Compound & Symmetry & System & Theory & Result \\
\hline
AgAl6Sn & P4/mmm, no. 123 & - & PET-MAD-S 1.6 (machine-learned potential) & Hill-averaged shear modulus GH 22.79 GPa; aggregate Young's modulus Y (VRH) 62.60 GPa; c11 111.0 GPa; c12 73.25 GPa; c13 64.93 GPa; c33 113.2 GPa \\
Ru5Co3PtNi & P4mm, no. 99 & - & MACE-MPA-0 (machine-learned potential) & Hill-averaged shear modulus GH 130.7 GPa; aggregate Young's modulus Y (VRH) 337.3 GPa; c11 448.9 GPa; c12 151.9 GPa; c13 210.3 GPa; c33 365.9 GPa \\
LiRhSe2 & P-3m1 & at 4 GPa & r²SCAN & Hill-averaged shear modulus GH 42.62 GPa; aggregate Young's modulus Y (VRH) 108.9 GPa; c11 171.9 GPa; c12 68.46 GPa; c13 54.29 GPa \\
Co2CuAl4 & C2/m, no. 12 & - & PET-OMat-S (machine-learned potential) & Hill-averaged shear modulus GH 41.87 GPa; aggregate Young's modulus Y (VRH) 111.2 GPa; ν_VRH 0.328; longitudinal acoustic velocity (polycrystalline average) 5.693 km/s; transverse sound velocity vt of the polycrystalline aggregate 2.880 km/s; Debye temperature derived from elastic moduli 402.7 K \\
CuIn2PtO6 & R3, no. 146 & - & MACE-MPA-0 (machine-learned potential) & Hill-averaged shear modulus GH 36.69 GPa; aggregate Young's modulus Y (VRH) 101.6 GPa; c11 232.5 GPa; c12 141.1 GPa; c13 106.5 GPa; c33 170.6 GPa \\
Nb3Co3Ge2Si & P-62m, no. 189 & - & PET-OMat-S (machine-learned potential) & Hill-averaged shear modulus GH 86.21 GPa; aggregate Young's modulus Y (VRH) 224.4 GPa; ν_VRH 0.301; longitudinal acoustic velocity (polycrystalline average) 6.071 km/s; transverse sound velocity vt of the polycrystalline aggregate 3.237 km/s; Debye temperature derived from elastic moduli 445.6 K \\
Ag7Cu & Cmmm, no. 65 & - & EAM (force field) & Hill-averaged shear modulus GH 32.87 GPa; aggregate Young's modulus Y (VRH) 89.75 GPa; ν_VRH 0.365; longitudinal acoustic velocity (polycrystalline average) 3.885 km/s; transverse sound velocity vt of the polycrystalline aggregate 1.790 km/s; Debye temperature derived from elastic moduli 235.6 K \\
ZrRuCoGe & F-43m, no. 216 & - & PET-OMat-S (machine-learned potential) & Hill-averaged shear modulus GH 40.10 GPa; aggregate Young's modulus Y (VRH) 111.9 GPa; c11 206.7 GPa; c12 163.6 GPa; c44 60.69 GPa; ν_VRH 0.395 \\